OH-covered β-Ga2O3(010) (terminal hydroxyl density 5.8 nm⁻², bridging hydroxyl density 5.8 nm⁻²), surface Ga atom (bonded to 4 O, and to O of the adsorbate; 1.9 Å below the adsorbate-free surface's top heavy atom) beside the adsorbed product of the step OH* + MeOH → OMe* + H2O, coverage 0.73 per nm² | r2SCAN on r2SCAN+rVV10 geometries (remark: the product may have lower forms) | Bader charge of Ga (ground state) 1.95 e | Bader charge of Ga (with the core hole, counting its charge) 2.34 e